Computed values

MnP-type PdSi [Pnma], at 3 GPa by HSE06 → near-Fermi-level density of states (DOS, window half-width ≈ 0.2 eV) 0.188 states/eV per atom
Co4Pt4Ge [I4/mmm, no. 139] by PBEsol (remark: without LO-TO splitting) → highest-frequency Γ mode without LO–TO splitting 249 cm^-1
Au2LuO4 [I41/a, no. 88] by MACE-MPA-0 (machine-learned potential) → E_f -1.49 eV atom⁻¹
Li5RuO4 [C2/m] by TM (remark: doubtful: it includes the strain energy of another functional's geometry) → E_f -1.67 eV atom⁻¹
HgAuY4 [P4/mmm, no. 123] by SCAN+rVV10 → calculated Eg 0.00 eV
CuPt4Ba2Ge3 [P-4m2, no. 115] by rMGGAC → near-Fermi-level density of states (DOS, window half-width ≈ 0.2 eV) 0.553 states/eV per atom
CdPt2Sc [P4/mmm, no. 123] by WC+SOC → near-Fermi-level density of states (DOS, window half-width ≈ 0.2 eV) 0.269 states/eV per atom, Fermi velocity averaged over the Fermi surface 7.542 10⁵ m/s
Pt3V [Pmmn, no. 59] by SCAN → near-Fermi-level density of states (DOS, window half-width ≈ 0.2 eV) 0.823 states/eV per atom
O3-ScNaO2 by DD-RSH-CAM → calculated smallest direct gap 8.167 eV, 50th-percentile optical transition energy 12.11 eV
YGaGe [P63/mmc] by PET-OMAD-S (machine-learned potential) → volume 20.2 A^3/atom
ZnCu2SiS2Te2 [C2, no. 5] by HSE12s → calculated smallest direct gap 1.919 eV, 50th-percentile optical transition energy 5.605 eV
Ga2Ni3Sc [P63/mmc, no. 194], uniaxial [0001] strain of -2% by r2SCAN → volume 13.3 A^3/atom
Zn4Mg2Se5Te [Cm, no. 8], -1% (100) biaxial strain by PBEsol → hole effective mass mh* harmonically averaged over directions 0.318 m_0, energy relative to the unstrained structure 1.739 meV per atom, average in-plane stress (tensile positive) -1.058 GPa
ZnSnO3 [I4/mcm] by PBEsol → volume 11.8 A^3/atom
Cr2Fe [Cmcm] by PET-OMat-S (machine-learned potential) → volume 11.4 A^3/atom
Ni3GeSe4 [Amm2] by HSE06 → calculated Eg 0.00 eV